Simulation summary

Task: estimate the DFT-HSE06 result for Be on Zr's site in ZrO2 (Pca21) (remark: this charge state isn't settled).
Answer: d_min(Be–O), q = +3 1.64 Å, off-centre displacement of the Be atom at charge +3 0.88 Å, d_min(Be–O), q = +2 1.69 Å, off-centre displacement of the Be atom at charge +2 0.75 Å, d_min(Be–O), q = +1 1.59 Å and off-centre displacement of the Be atom at charge +1 1.01 Å